{"compound": "Ag3Rh3Ru2", "space_group": "Pmm2, #25", "method": "HSE12", "D(E) averaged from about 0.2 eV below to about 0.2 eV above EF [states/eV per atom]": 0.223, "spin polarization near EF [%]": -24.04, "highest spin moment of any atom [μB]": 2.476}
{"compound": "AuZn5", "space_group": "F-43m, #216", "method": "DFT-LDA", "D(E) averaged from about 0.2 eV below to about 0.2 eV above EF [states/eV per atom]": 0.338}
{"compound": "LuGe (lutetium monogermanide)", "space_group": "Cmcm, #63", "method": "DFT (r2SCAN)", "D(E) averaged from about 0.2 eV below to about 0.2 eV above EF [states/eV per atom]": 0.403, "mean carrier speed at the Fermi energy [10⁵ m/s]": 5.638, "GH [GPa]": 58.78, "Hill-averaged Young's modulus [GPa]": 145.0, "νH": 0.233, "polycrystalline longitudinal elastic wave velocity vl [km/s]": 4.149}
{"compound": "CuGeS3", "space_group": "P2_1/m, #11", "method": "rev-vdW-DF2", "D(E) averaged from about 0.2 eV below to about 0.2 eV above EF [states/eV per atom]": 0.289}
{"compound": "C2Hf2MoN", "space_group": "Imm2, #44", "method": "AM05", "D(E) averaged from about 0.2 eV below to about 0.2 eV above EF [states/eV per atom]": 0.365}
{"compound": "AsFePd", "space_group": "P4/nmm, #129", "system": "on the lattice of FePdP", "method": "revTPSS", "D(E) averaged from about 0.2 eV below to about 0.2 eV above EF [states/eV per atom]": 0.676, "spin polarization near EF [%]": -74.24, "highest spin moment of any atom [μB]": 1.106}
{"compound": "CuRhTi4", "space_group": "Cmmm, #65", "method": "DFT (r2SCAN)", "D(E) averaged from about 0.2 eV below to about 0.2 eV above EF [states/eV per atom]": 0.528}
{"compound": "C40 titanium disilicide", "space_group": "P6_222, #180", "system": "+1% biaxial strain in the (10-10) plane", "method": "DFT (PBEsol)", "D(E) averaged from about 0.2 eV below to about 0.2 eV above EF [states/eV per atom]": 0.405, "E_strain [meV atom⁻¹]": 3.202, "⟨σ∥⟩ (tension positive) [GPa]": 3.910}
{"compound": "BaPd2Sb2Zr", "space_group": "P-3m1, #164", "system": "-1.5% biaxial strain in the (0001) plane", "method": "DFT (r2SCAN)", "D(E) averaged from about 0.2 eV below to about 0.2 eV above EF [states/eV per atom]": 0.457, "E_strain [meV atom⁻¹]": 6.649, "⟨σ∥⟩ (tension positive) [GPa]": -2.800}
{"compound": "PuIr3B2", "space_group": "P6/mmm", "system": "+0.8% biaxial strain in the (0001) plane", "method": "MGGAC", "D(E) averaged from about 0.2 eV below to about 0.2 eV above EF [states/eV per atom]": 0.292, "spin polarization near EF [%]": 63.40, "highest spin moment of any atom [μB]": 5.285}
{"compound": "RbCoO6I", "space_group": "P312", "method": "TM", "D(E) averaged from about 0.2 eV below to about 0.2 eV above EF [states/eV per atom]": 0.459, "spin polarization near EF [%]": -99.88, "highest spin moment of any atom [μB]": 0.666}
{"compound": "HfNbSe2Te2", "space_group": "P3m1, #156", "method": "rev-vdW-DF2", "D(E) averaged from about 0.2 eV below to about 0.2 eV above EF [states/eV per atom]": 0.556}
{"compound": "GeNb2Se2", "space_group": "R-3m, #166", "method": "vdW-DF3-opt1", "D(E) averaged from about 0.2 eV below to about 0.2 eV above EF [states/eV per atom]": 0.550}
{"compound": "Co2NiAl2", "space_group": "R3m", "method": "HSE12", "D(E) averaged from about 0.2 eV below to about 0.2 eV above EF [states/eV per atom]": 0.140, "spin polarization near EF [%]": 27.46, "highest spin moment of any atom [μB]": 1.980}
{"compound": "ScAg5As", "space_group": "P4/mmm", "system": "+1% biaxial strain in the (001) plane", "method": "DFT (PBEsol)", "D(E) averaged from about 0.2 eV below to about 0.2 eV above EF [states/eV per atom]": 0.512, "E_strain [meV atom⁻¹]": 0.690, "⟨σ∥⟩ (tension positive) [GPa]": 0.687}
{"compound": "Hg2CdTe3", "space_group": "P-3m1", "method": "LAK", "D(E) averaged from about 0.2 eV below to about 0.2 eV above EF [states/eV per atom]": 0.623}